{"formula": "Ir2Ni", "sg": "Cm, monoclinic", "xc": "r2SCAN", "net moment [μB per atom]": 0.51}